DFT results

Q: What does r2SCAN meta-GGA give for Y12Ni6P in Im-3?
A: The perceptual lightness L* is 75, the a* coordinate in CIELAB color space is 1, the CIE 1976 b* coordinate is -3 and the colour coordinate C* (CIELAB) is 3.

Task: estimate the r2SCAN meta-GGA result for Ba2In2Al in C2/m.
Answer: imaginary part of the interband dielectric function at 3 eV 12 and imaginary part of the interband dielectric function at 5 eV 4.2

Task: estimate the r2SCAN with spin–orbit coupling result for CH3NH3SnBr3 in Pm.
Answer: valence-band spin splitting 20 meV, VB spin-splitting coefficient α 0.89 eV Å, conduction-band split-off energy 0.46 eV, conduction-band spin splitting 61 meV and conduction-band spin-splitting coefficient α 1.4 eV Å

Task: estimate the r2SCAN meta-GGA result for Y4CoCu3 in P4/mmm.
Answer: magnetic moment at the Co site 1.50 μ_B

Task: estimate the r2SCAN meta-GGA result for Sc5Ga3Al in P63/mcm.
Answer: Vzz(Ga) -6.30 ×10²¹ V/m², gallium electric field gradient (EFG) asymmetry parameter 0.01, magnitude of the Ga quadrupole coupling constant 26.1 MHz, highest zero-field quadrupole resonance frequency of the Ga nuclei 13.0 MHz, Vzz(Al) -0.54 ×10²¹ V/m² and aluminum electric field gradient (EFG) asymmetry parameter 0.00

Q: What does r2SCAN+rVV10 give for ThTl4Po4 in C2/m?
A: The number of 6p electrons per thallium atom in filled states is 1.2, the VBM-referenced center of mass of the occupied Tl 6p partial DOS is -3.04 eV, the number of 6p electrons per polonium atom in filled states is 4.3 and the VBM-referenced center of mass of the occupied Po 6p partial DOS is -1.73 eV.

Q: What does r2SCAN meta-GGA give for Ca5(BO3)3F in Cm?
A: The electron effective mass at 7° from the c axis is 0.49 m_0, the electron effective mass along the b axis is 0.70 m_0 and the mn* at 7° to the bc-plane normal is 0.71 m_0.

Q: What does r2SCAN+U give for MnCrO3 in P-1?
A: The elastic constant C24 is 14.9 GPa, the elastic constant C25 is -11.8 GPa, the elastic constant C26 is 0.4 GPa, the elastic constant C34 is 34.9 GPa, the elastic constant C35 is -17.1 GPa and the elastic constant C36 is -0.6 GPa.

Task: estimate the r2SCAN meta-GGA result for Ba3Mg2Au4Ga2 in P-3m1.
Answer: energy width ΔE of the hyperbolic window 0.00 eV and mean imaginary part of the interband dielectric function from 800 to 2500 nm 31

Task: estimate the r2SCAN meta-GGA result for Pd4Sb in P-1.
Answer: mean atoms-in-molecules (AIM) charge on Pd -0.17 e and mean atoms-in-molecules (AIM) charge on Sb 0.70 e

Task: estimate the r2SCAN meta-GGA result for FeRh6B3 in Cm.
Answer: ωp 1.97 eV, RMS Fermi velocity 1.61 ×10⁵ m/s, ρλ 22.7 ×10⁻¹⁶ Ω m², lowest plasma frequency ωp 1.79 eV, largest intraband plasma frequency 2.10 eV and resistivity scaling figure of merit ρλ for the best axis 20.7 ×10⁻¹⁶ Ω m²

Task: estimate the r2SCAN meta-GGA result for SrPd3Ga4 in P4/mmm.
Answer: 450 nm reflectance 65 %, 550 nm reflectance 74 %, 633 nm reflectance 75 % and 650 nm reflectance 75 %

Q: What does r2SCAN+rVV10 give for C10H18N2O6 in P21?
A: The volume is 8.1 Å³/atom.

Task: estimate the r2SCAN meta-GGA result for LaTh3S4 in Cmmm.
Answer: DOS at the Fermi level (SOC included) 0.52 per eV per atom

Task: estimate the r2SCAN meta-GGA result for Fe4RuRh15 in P4/mmm.
Answer: number of 3d electrons per iron atom in filled states 6.4, barycentre of the filled part of the Fe 3d band referenced to the Fermi energy -3.69 eV, number of 4d electrons per ruthenium atom in filled states 7.1, barycentre of the filled part of the Ru 4d band referenced to the Fermi energy -3.14 eV, number of 4d electrons per rhodium atom in filled states 8.2 and barycentre of the filled part of the Rh 4d band referenced to the Fermi energy -2.96 eV

Q: What does r2SCAN meta-GGA give for the 237Np Mössbauer parameters of LaAc2NpO8 in P2/m?
A: The Np isomer shift relative to NpAl2 is -70 mm/s, the neptunium nuclear quadrupole coupling e²Qq is 125.90 mm/s, the Vzz(Np) is 64.3 ×10²¹ V/m² and the neptunium electric field gradient (EFG) asymmetry parameter is 0.36.

Task: estimate the r2SCAN meta-GGA result for Ca5Ag4Ge in P4/mmm.
Answer: real part of the relative permittivity at 633 nm -7.5 and imaginary relative permittivity (2nk) at 633 nm 6.8

Task: estimate the r2SCAN with spin–orbit coupling result for Rb2CaZnF6 in Fm-3m.
Answer: valence-band spin splitting 0.00 meV, VB spin-splitting coefficient α 0.00 eV Å, conduction-band spin splitting 0.00 meV and conduction-band spin-splitting coefficient α 0.00 eV Å

Q: What does r2SCAN meta-GGA give for ScTiCuZn in F-43m?
A: The DOS at the Fermi level is 0.55 per eV per atom.

Task: estimate the r2SCAN+rVV10 result for C12H15ClN4O7 in P-1.
Answer: E(VB) − E(VB−1) 0.06 eV

Task: estimate the r2SCAN meta-GGA result for Ba8CuSi16 in Pm.
Answer: ΔEf -0.42 eV atom⁻¹

Task: estimate the r2SCAN meta-GGA result for Pd5Pb3 in C2/c.
Answer: ωp 3.37 eV, RMS Fermi velocity 3.80 ×10⁵ m/s, ρλ 18.1 ×10⁻¹⁶ Ω m², lowest plasma frequency ωp 3.21 eV, largest intraband plasma frequency 3.49 eV and resistivity scaling figure of merit ρλ for the best axis 17.3 ×10⁻¹⁶ Ω m²

Q: What does r2SCAN+U give for schafarzikite-type NiSb2O4?
A: The compression modulus is 65 GPa.

Task: estimate the r2SCAN+rVV10 result for ethylenediammonium tetrachlorocadmate in P21/c.
Answer: Vzz(N) 2.34 ×10²¹ V/m², nitrogen electric field gradient (EFG) asymmetry parameter 0.11, magnitude of the N quadrupole coupling constant 1.16 MHz, highest zero-field quadrupole resonance frequency of the N nuclei 0.898 MHz, Vzz(Cd) -5.17 ×10²¹ V/m² and cadmium electric field gradient (EFG) asymmetry parameter 0.16

Task: estimate the r2SCAN meta-GGA result for ZrRh3Ge2 in P63/mmc.
Answer: compression modulus 202 GPa

Task: estimate the r2SCAN+rVV10 result for Tl3Cd2I7 in Pbam.
Answer: VBM-referenced center of mass of the occupied I 5p partial DOS -1.70 eV

Task: estimate the r2SCAN meta-GGA result for Zr6B2CS3 in C2/m.
Answer: number of 4d electrons per zirconium atom in filled states 2.9, barycentre of the filled part of the Zr 4d band referenced to the Fermi energy -3.24 eV, number of 2p electrons per boron atom in filled states 2.6, barycentre of the filled part of the B 2p band referenced to the Fermi energy -2.17 eV, number of 2p electrons per carbon atom in filled states 3.3 and barycentre of the filled part of the C 2p band referenced to the Fermi energy -3.33 eV

Q: What does r2SCAN meta-GGA give for Na2ZnRhF7 in Imma?
A: The volume is 12.7 Å³/atom.

Task: estimate the HSE06 hybrid DFT result for Al(SeH)Se in Pma2.
Answer: calculated energy gap 3.80 eV

Task: estimate the r2SCAN meta-GGA result for Ta4NbMo in C2/m.
Answer: abs. cross section per particle volume (small sphere in water, 400–700 nm) 13 μm²/μm³ and abs. cross section per particle volume (small sphere in water, 700–1350 nm) 5.2 μm²/μm³

Task: estimate the r2SCAN meta-GGA result for LaPd3Zn2 in P6/mmm.
Answer: partial DOS of La 5d states at EF per eV and La atom 0.72, partial DOS of La 4f states at EF per eV and La atom 0.13, partial DOS of Pd 4d states at EF per eV and Pd atom 0.16 and partial DOS of Zn 3d states at EF per eV and Zn atom 0.010

Task: estimate the r2SCAN meta-GGA result for Sc6Co2Te in Immm.
Answer: partial DOS of Sc 3d states at EF per eV and Sc atom 0.67, partial DOS of Co 3d states at EF per eV and Co atom 0.40, partial DOS of Te 5s states at EF per eV and Te atom 0.021 and partial DOS of Te 5p states at EF per eV and Te atom 0.079